Formula; Space group; Case; Functional; E_vac − E_VBM [eV]
Zn4BeSe5; I-4m2; (100) facet, 4.0 Å film; DFT (PBE); 5.76